Computed values

formula  symmetry  case  method  lowest zone-center optical phonon frequency (negative if imaginary) [cm⁻¹]
hexagonal Li3P  P63/mmc  +3% biaxial strain in the (0001) plane  revPBE+D3(BJ)  130.5